{"formula": "film of α-SrTa₂O₆(100) on monoclinic Sr₂B₂O₅(001)", "xc": "r2SCAN+rVV10 with HSE06 band edges", "valence-band edge of SrTa₂O₆ above that of Sr₂B₂O₅ [eV]": 0.29, "conduction-band edge of SrTa₂O₆ above that of Sr₂B₂O₅ [eV]": -1.08}
{"formula": "P2/c MgWO4(010) on Pnma Sr2Si(100)", "xc": "r2SCAN+rVV10 with HSE06 band edges", "valence-band edge of MgWO₄ above that of Sr₂Si [eV]": -4.33, "conduction-band edge of MgWO₄ above that of Sr₂Si [eV]": -0.31}